Computed values

| formula | space group | system | functional | remark | result |
|---|---|---|---|---|---|
| Pt3O4 | Pm-3n | r2SCAN structure | r²SCAN | - | ρ₀ × λ, isotropic constant electron mean free path 16.7 ×10⁻¹⁶ Ω m² |
| YIrGe2 | Immm | r2SCAN structure, axes a < b < c | LAK | - | (ρ₀λ)_a, constant mean free path 13.4 ×10⁻¹⁶ Ω m²; resistivity–mean free path product for transport along b, constant-λ approximation 51.1 ×10⁻¹⁶ Ω m²; ρ₀λ product along c (constant mean free path approximation) 45.0 ×10⁻¹⁶ Ω m²; product of bulk resistivity and electron mean free path ρ0λ (constant λ, conductivity averaged over directions) 25.8 ×10⁻¹⁶ Ω m² |
| ScRh3Si7 | #167 | cell and coordinates from the r²SCAN meta-GGA | PBEsol | - | (ρ₀λ)_a, constant mean free path 46.8 ×10⁻¹⁶ Ω m²; ρ₀λ product along c (constant mean free path approximation) 116 ×10⁻¹⁶ Ω m²; product of bulk resistivity and electron mean free path ρ0λ (constant λ, conductivity averaged over directions) 58.4 ×10⁻¹⁶ Ω m² |
| ZrAu3 | #59 | with lattice parameters ordered a < b | HSE06 | not checked against measurements | (ρ₀λ)_a, constant mean free path 17.8 ×10⁻¹⁶ Ω m²; resistivity–mean free path product for transport along b, constant-λ approximation 9.50 ×10⁻¹⁶ Ω m²; ρ₀λ product along c (constant mean free path approximation) 20.6 ×10⁻¹⁶ Ω m²; ρλ averaged over directions at constant λ 14.3 ×10⁻¹⁶ Ω m² |
| Cu3Au-type Pt3In | - | cell and coordinates from the r²SCAN meta-GGA | LAK | - | ρ₀ × λ, isotropic constant electron mean free path 9.80 ×10⁻¹⁶ Ω m² |
| Pt3Bi2Se2 | #199 | cell and coordinates from the r²SCAN meta-GGA | r²SCAN+SOC | - | ρ₀ × λ, isotropic constant electron mean free path 38.6 ×10⁻¹⁶ Ω m² |
| LuPtAl | Pnma | r2SCAN structure, axes b < a < c | HSE06 | - | (ρ₀λ)_a, constant mean free path 16.7 ×10⁻¹⁶ Ω m²; resistivity–mean free path product for transport along b, constant-λ approximation 16.2 ×10⁻¹⁶ Ω m²; ρ₀λ product along c (constant mean free path approximation) 25.8 ×10⁻¹⁶ Ω m²; product of bulk resistivity and electron mean free path ρ0λ (constant λ, conductivity averaged over directions) 18.7 ×10⁻¹⁶ Ω m² |
| Mg3Sn | P63/mmc | r2SCAN structure | r²SCAN+SOC | - | (ρ₀λ)_a, constant mean free path 12.7 ×10⁻¹⁶ Ω m²; ρ₀λ product along c (constant mean free path approximation) 9.81 ×10⁻¹⁶ Ω m²; product of bulk resistivity and electron mean free path ρ0λ (constant λ, conductivity averaged over directions) 11.6 ×10⁻¹⁶ Ω m² |
| Pd5AgP | #123 | - | LAK | not checked against measurements | (ρ₀λ)_a, constant mean free path 14.1 ×10⁻¹⁶ Ω m²; ρ₀λ product along c (constant mean free path approximation) 12.6 ×10⁻¹⁶ Ω m²; ρλ averaged over directions at constant λ 13.6 ×10⁻¹⁶ Ω m² |
| Mo2IrB2 | #58 | geometry optimized at the r²SCAN level, axis convention c < a < b | r²SCAN+SOC | - | (ρ₀λ)_a, constant mean free path 24.8 ×10⁻¹⁶ Ω m²; resistivity–mean free path product for transport along b, constant-λ approximation 13.2 ×10⁻¹⁶ Ω m²; ρ₀λ product along c (constant mean free path approximation) 17.3 ×10⁻¹⁶ Ω m²; product of bulk resistivity and electron mean free path ρ0λ (constant λ, conductivity averaged over directions) 17.2 ×10⁻¹⁶ Ω m² |
| Ir4Si5 | #11 | r²SCAN meta-GGA geometry, axes labelled c, a, b from longest to shortest | r²SCAN+SOC | - | product of bulk resistivity and electron mean free path ρ0λ (constant λ, conductivity averaged over directions) 29.2 ×10⁻¹⁶ Ω m² |
| Nb3Rh | Pm-3n | r2SCAN structure | r²SCAN | - | ρ₀ × λ, isotropic constant electron mean free path 14.8 ×10⁻¹⁶ Ω m² |
| Li4Ba3Sn8 | #12 | relaxed using the r2SCAN functional, b the shortest axis and a the longest | PBEsol | - | product of bulk resistivity and electron mean free path ρ0λ (constant λ, conductivity averaged over directions) 69.1 ×10⁻¹⁶ Ω m² |
| β-tungsten monoboride | #63 | geometry optimized at the r²SCAN level, axis convention c < a < b | LAK | - | (ρ₀λ)_a, constant mean free path 9.12 ×10⁻¹⁶ Ω m²; resistivity–mean free path product for transport along b, constant-λ approximation 7.65 ×10⁻¹⁶ Ω m²; ρ₀λ product along c (constant mean free path approximation) 5.70 ×10⁻¹⁶ Ω m²; product of bulk resistivity and electron mean free path ρ0λ (constant λ, conductivity averaged over directions) 7.22 ×10⁻¹⁶ Ω m² |
| Hf2Cd | #139 | cell and coordinates from the r²SCAN meta-GGA | LAK | - | (ρ₀λ)_a, constant mean free path 18.4 ×10⁻¹⁶ Ω m²; ρ₀λ product along c (constant mean free path approximation) 23.7 ×10⁻¹⁶ Ω m²; product of bulk resistivity and electron mean free path ρ0λ (constant λ, conductivity averaged over directions) 19.9 ×10⁻¹⁶ Ω m² |
| CaRu2Ge2 | #139 | cell and coordinates from the r²SCAN meta-GGA | PBEsol | - | (ρ₀λ)_a, constant mean free path 18.0 ×10⁻¹⁶ Ω m²; ρ₀λ product along c (constant mean free path approximation) 39.0 ×10⁻¹⁶ Ω m²; product of bulk resistivity and electron mean free path ρ0λ (constant λ, conductivity averaged over directions) 22.0 ×10⁻¹⁶ Ω m² |